{"formula": "orthorhombic Al2As3BiIn2", "sg": "Pmm2, No. 25", "xc": "LDA", "remark": "doubtful: it includes the strain energy of another functional's geometry", "formation energy from the elements [eV/atom]": -0.19}
{"formula": "Mg2CdZn3Te6", "sg": "P3m1", "xc": "r2SCAN+D4", "remark": "doubtful: it includes the strain energy of another functional's geometry", "formation energy from the elements [eV/atom]": -0.69}
{"formula": "monoclinic Ba2BrCIN2", "sg": "Cm, No. 8", "xc": "LAK", "formation energy from the elements [eV/atom]": -1.66}
{"formula": "cubic Ag4AlSc", "sg": "F-43m, No. 216", "xc": "OFR2", "formation energy from the elements [eV/atom]": -0.06}
{"formula": "orthorhombic BaS3Sr2", "sg": "Immm, No. 71", "xc": "BLYP", "formation energy from the elements [eV/atom]": -2.29}
{"formula": "SiRu2O6", "sg": "P-31m", "xc": "r2SCAN", "formation energy from the elements [eV/atom]": -1.59}
{"formula": "ZnRu2B2", "sg": "P4/mbm", "xc": "PBEsol", "formation energy from the elements [eV/atom]": -0.20}
{"formula": "Ru2Ti2CN", "sg": "Pm", "xc": "HSE06", "remark": "doubtful: it includes the strain energy of another functional's geometry", "formation energy from the elements [eV/atom]": -0.63}
{"formula": "MnFe2Co3", "sg": "P4/mmm", "xc": "PET-OMat-S (machine-learned potential)", "formation energy from the elements [eV/atom]": -0.06}
{"formula": "orthorhombic CTiV2", "sg": "Cmcm, No. 63", "xc": "AM05", "remark": "doubtful: it includes the strain energy of another functional's geometry", "formation energy from the elements [eV/atom]": -0.42}
{"formula": "MgCdZn3Se5", "sg": "Imm2", "xc": "r2SCAN", "formation energy from the elements [eV/atom]": -0.94}
{"formula": "Zr6C5", "sg": "C2/m", "xc": "LAK", "remark": "doubtful: it includes the strain energy of another functional's geometry", "formation energy from the elements [eV/atom]": -0.94}
{"formula": "tetragonal Al5PtRu4", "sg": "P4/mmm, No. 123", "xc": "WC", "remark": "doubtful: it includes the strain energy of another functional's geometry", "formation energy from the elements [eV/atom]": -0.73}
{"formula": "rhombohedral BeCd3S2Se2", "sg": "R3m, No. 160", "xc": "SG4", "remark": "doubtful: it includes the strain energy of another functional's geometry", "formation energy from the elements [eV/atom]": -0.55}
{"formula": "Ba2SiS4", "sg": "Ama2", "xc": "r2SCAN+D3(BJ)", "formation energy from the elements [eV/atom]": -1.92}
{"formula": "GaZn5", "sg": "P-3m1", "xc": "PBEsol", "formation energy from the elements [eV/atom]": 0.03}